formula & symmetry & system & theory & remark & work function Φ [eV] & observed \\
\hline
one layer of pseudomorphic Mo on Ru(0001) & - & - & PBEsol & the added element's arrangement is assumed & 5.09 & - \\
iridium & #225 & (100) face, unreconstructed & r2SCAN+rVV10 on rescaled PBEsol geometries & not checked against measurements & 5.73 & Ir (fcc, Fm-3m): work function = 5.67 eV ((100) face, field emission retarding potential) \\
wolfram & #229 & (5 4 -1) surface plane, unreconstructed, vicinal to (110) & LDA on rescaled PBEsol geometries & not checked against measurements & 4.88 & - \\
pseudomorphic cobalt monolayer on copper (111) & - & - & r2SCAN+rVV10 & the added element's arrangement is assumed & 5.27 & - \\
nickel monoaluminide & #221 & (3 2 -1) surface plane, unreconstructed, vicinal to (110) & RPBE on rescaled PBEsol geometries & not checked against measurements & 4.44 & - \\
Rh(111) with 1/4 ML of substitutional W in the topmost layer & - & - & RPBE & the added element's arrangement is assumed & 4.99 & - \\